DFT results

Crystal & Space group & Case & measured & Theory & Result \\
\hline
rhombohedral CdPb$_{4}$S$_{3}$Se$_{2}$ & R3m & under biaxial strain of +1.5% in the (11$\bar{2}$0) plane & - & GGA-PBEsol & calculated band gap 0.31 eV \\
tetragonal Ge$_{2}$HfTaV$_{2}$ & P4mm & - & - & HSE & formation energy -0.65 eV/atom \\
LaFeCN & P4/nmm & at 10 GPa & - & BLYP & density of states within about 0.2 eV of the Fermi level 0.372 states/eV per atom \\
monoclinic C$_{6}$H$_{9}$N$_{3}$S$_{2}$ & P2$_{1}$ & under biaxial strain of -2.4% in the (001) plane & - & HSE06+D3(BJ) & calculated band gap 2.82 eV \\
tetragonal AlFeSn & I4mm & - & - & GGA-PBEsol & volume 15.2 Å³/atom \\
hexagonal PtSr$_{3}$ & P6$_{3}$22 & - & - & r²SCAN & volume 42.5 Å³/atom \\
trigonal Ni$_{3}$Sn$_{4}$ & P$\bar{3}$m1 & - & Ni3Sn4 (C2/m): band gap 0 eV (metallic, no gap) & GGA-PBEsol & calculated band gap 0.00 eV \\
rhombohedral Ga$_{3}$MgNi$_{4}$ & R$\bar{3}$m & - & - & r²SCAN & formation energy -0.37 eV/atom \\